DFT results

With HSE06, we obtain for As_Al^{0} (site 1 of 2) in Ga4Al2PAs5 (space group P1) (cell size N_atoms = 24) a theoretical largest gap near E_F of 0.304 eV and a theoretical energy gap between occupied and unoccupied states of 0.304 eV.

Calculations on the (001) surface of scandium bismuth selenide Sc5Bi4Se (space group I4/mmm) (t_film = 14.6 Å) with vdW-DF2 yield a DOS near E_F (about ±0.2 eV) of 0.327 states/eV per atom.

With GGA-PBEsol, we obtain for Zn_Cu in strontium copper oxide SrCu2O3 (space group Cmmm) (1-in-12 replacement) a substitutional energy of -1.01 eV.

Calculations on intermetallic CoCu8 (space group I4/mmm) with r²SCAN yield a DOS near E_F (about ±0.4 eV) of 0.336 states/eV per atom, a near-E_F spin polarization of -16.68 % and a largest local magnetic moment (spin contribution) of 1.799 Bohr magnetons.

With r²SCAN, we obtain for the cadmium palladium telluride CdPd8Te6 (space group Pm) (intermediate defect pair) a DOS near E_F (about ±0.4 eV) of 0.470 states/eV per atom and an energy of the pair relative to the two isolated defects of -0.028 eV.

With r²SCAN, we obtain for V_Zr^{0} in zirconium titanium chromium nitride Zr2Ti2CrN5 (space group I4/mmm) (cell size N_atoms = 50) a DOS near E_F (about ±0.4 eV) of 0.319 states/eV per atom, a near-E_F spin polarization of 5.45 %, a total magnetization of the cell of 14.78 Bohr magnetons and a largest local magnetic moment (spin contribution) of 2.711 Bohr magnetons.

Calculations on the niobium molybdenum silicide NbMoSi (space group Pnma) with GGA-PBEsol yield an E_form of -0.54 eV atom⁻¹.

With LAK, we obtain for In2GaPBi2 (space group F222) a DOS near E_F (about ±0.4 eV) of 0.073 states/eV per atom.

With sX-LDA, we obtain for a nanosheet of lithium scandium iodide LiScI4 (space group C2/m) (1L) an electron affinity (EA) of 4.44 eV.

With HSE06, we obtain for the (101) intermetallic BaSr4Zn surface (space group P4/mmm) (t_film = 11.6 Å) an E_vac − E_F of 2.48 eV.

With GGA-PBEsol, we obtain for Se substituting for Cd in rock-salt CdS (space group Fm-3m) (1 in 27) a theoretical energy gap between occupied and unoccupied states of 0.000 eV.

Calculations on the (100) surface of titanium molybdenum silicide Ti2Mo3Si3 (space group Ibam) (t_film = 9.6 Å) with vdW-DF3-opt1 yield an E_vac − E_F of 4.13 eV.

Calculations on the (100) intermetallic TaWMo surface (space group Fmm2) (t_film = 7.9 Å) with r²SCAN yield a DOS near E_F (about ±0.2 eV) of 0.943 states/eV per atom.

Calculations on Rh_Si in B20 NiSi (space group P2_13) (1-in-16 replacement) with WC yield a DOS near E_F (about ±0.4 eV) of 0.346 states/eV per atom.

Calculations on Li_Pd in L12 TiPd3 (1-in-24 replacement) with r2SCAN+SOC yield a substitutional energy of 1.03 eV.

Calculations on the (100) surface of CaMgSb2 (space group Pmmn) (6.5 Å film) with r²SCAN yield an E_vac − E_F of 4.35 eV.